Simulation summary

DFT-r2SCAN predicts that Sc2ZrAg (space group Imm2) has an interband imaginary permittivity ε″ at 3 eV of 9.5 and an interband imaginary permittivity ε″ at 5 eV of 4.3. r2SCAN+U gives SrV2(P2O7)2 (space group P-1) a magnetization of 0.18 T.